First-principles data

crystal; case; method; remark; largest overall uphill energy for the domain wall to get past the defect, easier of the two directions [eV]; ΔE_barrier for the DW to pass the defect, overall, harder direction [eV]
Y on the Zr sublattice paired with a missing O atom at the 180° ferroelectric domain wall on (010) in polar orthorhombic (Pca2₁) ZrO₂; same tetragonal distortion in both domains, no polar-layer offset, q = +1, complex at nonpolar parent coordinates (0, 0, 0) and (-0.25, -0.25, -0.25), 3-coordinate O site, 54 Å² of DW per complex, DW motion without O leaving its cation tetrahedron; r2SCAN+rVV10; "not checked against measurements; the defect's form is only metastable; the wall slides freely from some places; only estimated from the clean wall's barrier; uncorrected for its images' field, which can attract the wall"; 1.324; 1.373
O vacancy at the 180° domain wall on (100) in polar orthorhombic (Pca2₁) HfO₂; tetragonal mode preserved across the wall, polar layers in registry, charge state +2, defect at (0.25, 0.75, 0.25) in the nonpolar parent cell, 3-fold coordinated O site, one defect per 51 Å² of wall, wall motion with O remaining inside its cation tetrahedron; r2SCAN+rVV10; "not checked against measurements; the defect changes its form as the wall passes; a layer can be half reversed, so the wall's places are only nominal; the wall slides freely from some places; the fixed cell favours places midway through a step; depends on the cell's width; a well on the path isn't counted; uncorrected for its images' field, which can attract the wall"; 1.000; 1.007